Calculated properties

* boron-doped wurtzite GaN (16.7% of cation sites), (0001) film, +2% biaxial strain, one Ga<sub>40</sub>B<sub>8</sub>N<sub>48</sub> SQS, single-domain: PBEsol (remark: not checked against measurements) piezoelectric constant e33 0.97 C/m², piezoelectric constant e31 -0.05 C/m², piezoelectric constant e15 -0.07 C/m², piezoelectric constant e31,f of a clamped film -0.27 C/m²
* Pca2₁ ZrO<sub>2</sub> with 12.5% Ti on the cation sites, at zero stress, single quasirandom Zr<sub>28</sub>Ti<sub>4</sub>O<sub>64</sub> supercell without domain walls, tensor axes: 1 long axis, 3 along P (P = 0 in fluorite): HSE06 (remark: not checked against measurements) piezoelectric constant e33 -3.21 C/m², piezoelectric constant e31 -5.42 C/m², piezoelectric constant e32 -3.62 C/m², piezoelectric constant e15 -0.66 C/m², piezoelectric constant e24 0.51 C/m²